Computed values

Formula; Case; Functional; Remark; q (E_VBM ≤ E_F ≤ E_CBM, Si₀.₇₅Ge₀.₂₅) [e]
O vacancy in the near-interface region of SiO₂ on strained Si₀.₇₅Ge₀.₂₅(110) (matched to Si); 2.4 Å into the amorphous SiO2 from interface 1, at a site bonded to 2 Si; hybrid DFT (HSE06); "one site in one model; shallow levels aren't counted"; 0.00